## lithium yttrium nickel silicide (LiYNiSi) (space group F-43m)
MACE-MPA-0 (machine-learned potential) results
enthalpy of formation: -0.52 eV atom⁻¹

## ZnC4H4O4 (space group C2)
DFT (r2SCAN) results
remark: without LO-TO splitting
highest Γ-point phonon frequency: 3106 cm^-1

## TiGeO4 (space group Cmmm), -1.5% uniaxial strain along [001]
rMS-RPBEl results
average volume per atom: 10.2 Å^3/atom

## Hg4ZnSSe4 (space group R3m)
MACE-MPA-0 (machine-learned potential) results
remark: without LO-TO splitting
highest Γ-point phonon frequency: 237 cm^-1

## zinc platinum silicide (ZnPt2Si2) (space group C2/m), on the lattice of MgPt2Si2
AM05 results
electronic DOS in a window of about ±0.2 eV centered on the Fermi energy: 0.348 states/eV per atom

## tantalum boride (TaB3) (space group C2/m)
DFT (r2SCAN) results
enthalpy of formation: -0.47 eV atom⁻¹

## intermetallic Co3Cu (space group I4/mmm)
TM results
computed VBM–CBM gap: 0.00 eV

## HfTiN2O (space group I4mm), +0.8% biaxial strain in the (110) plane
DFT (PBEsol) results
remark: without LO-TO splitting
highest Γ-point phonon frequency: 789 cm^-1

## Mg2SiSe4 (space group Fd-3m)
HSE12 results
computed VBM–CBM gap: 1.23 eV

## intermetallic TiAgCu4 (space group F-43m), +4.5% shear strain between [001] and [110]
EAM (force field) results
strain energy per atom: 5.130 meV/atom
τ: 2.627 GPa

## intermetallic RuAl2 (space group Fm-3m)
OFR2 results
enthalpy of formation: -0.33 eV atom⁻¹

## tantalum nickel phosphide (TaNiP) (space group P6_3/mmc)
PET-OMat-S (machine-learned potential) results
bulk modulus B_0: 232 GPa